- Ni2YLa2B2N3 (I4/mmm, #139), O replacing N (next to 1 B), sublattice concentration 1/15: HSE D(E) averaged from about 0.4 eV below to about 0.4 eV above EF 0.289 states/eV per atom
- HfMg2O4 (110) (C2/m, #12), t_film = 12.6 Å: r²SCAN valence band maximum below the vacuum level 5.8 eV
- Ga2B4As3Sb3 (P3m1, #156): r²SCAN a-axis length 3.758 angstrom, unit-cell parameter c 18.56 angstrom
- Mg3Pd12Ag (P4/mmm), neutral Mg vacancy (site 1 of 2), 32-atom cell, from the pure elements: GGA-PBEsol formation energy E_f 3.4 eV
- CaGe2P2 (R-3m, #166): v2-sregTM D(E) averaged from about 0.4 eV below to about 0.4 eV above EF 0.111 states/eV per atom
- AlGaPdRu (Pmmm, #47), neutral vacant Pd site, 32 atoms per supercell, pure elements as reference: HSE (remark: doubtful: it includes the strain energy of another functional's geometry) formation energy E_f 1.9 eV
- Pd8Au3 (C2/m), Pt substituting for Au (next to 12 Pd), 1 in 9: r²SCAN D(E) averaged from about 0.4 eV below to about 0.4 eV above EF 1.394 states/eV per atom
- Pt7Ti (100) (I4/mmm, #139), t_film = 7.8 Å: HSE (remark: doubtful: it includes the strain energy of another functional's geometry) surface energy σ 2.2 J m-2
- Y6Zn3SiGe2 (C2/m): GGA-PBEsol theoretical band-gap energy 0.0 eV
- La5Y3S8 (R-3m): r2SCAN+rVV10 formation enthalpy -2.5 eV/atom
- BaPt4B4 (I4/m): HSE (remark: doubtful: it includes the strain energy of another functional's geometry) formation enthalpy -0.5 eV/atom
- BaPtAs2O8 (C2/m), Sn substituting for As, 1 in 6: SOGGA theoretical largest energy gap near the Fermi level 1.303 eV, theoretical E_gap (HOMO-LUMO) 0.071 eV
- Ga3Au4La2Si (P-4m2, #115), neutral La-on-Ga antisite (4-fold site), 30-atom simulation cell: HSE D(E) averaged from about 0.4 eV below to about 0.4 eV above EF 0.374 states/eV per atom
- Lu4B3C4 (P2/m, #10), Si replacing C (site 2 of 2), sublattice concentration 1/16: GGA-PBEsol ΔE_sub 2.9 eV
- WHfN2 (P-6, #174): OFR2 D(E) averaged from about 0.4 eV below to about 0.4 eV above EF 0.166 states/eV per atom
- Mo2Nb2O11 (R-3m, #166), freestanding sheet, 1-layer-thick film: HSE12 electron effective mass 0.56 m₀
- Rh7Al3 (C2/m): r²SCAN formation enthalpy -0.6 eV/atom
- Al4GaIn3As8 (Pm, #6), B replacing Al (site 2 of 4), 12.5% B doping: DD-r2SCANH theoretical largest energy gap near the Fermi level 1.555 eV, theoretical E_gap (HOMO-LUMO) 1.555 eV
- In3GaNAs3 (Cm), (010) surface, 6.0 Å film: HSE12s theoretical lowest direct bandgap 1.302 eV
- V3TiN (P4/mmm, #123): HISS (remark: doubtful: the cell and its end members may not have kept one structure) mixing energy relative to Ti4N and V4N in the Pm-3m structure -75.31 meV per atom
- VO2 (Cmcm, #63): PBEsol+SOC net magnetization 0.3 Bohr magnetons per atom
- Al4Cu2Ni3Pt (P3m1, #156), Cd replacing Al (next to 3 Al, 2 Ni and 3 Pt), sublattice concentration 1/16: HSEsol D(E) averaged from about 0.4 eV below to about 0.4 eV above EF 0.354 states/eV per atom
- ZnLiKTe2 (I-4m2, #119), neutral Te-on-Zn antisite, 25 atoms per supercell, pure elements as reference: HSE (remark: doubtful: it includes the strain energy of another functional's geometry) formation energy E_f 2.6 eV
- Ga2AuRh4Fe (P4/mmm, #123), neutral Fe-on-Ga antisite (next to 4 Fe and 8 Rh), 32-atom simulation cell: PBEsol+DMFT highest long-lived on-site d-electron moment in the paramagnetic (PM) phase 2.852 μB, maximum short-time (τ = 0) d-shell moment 3.018 μB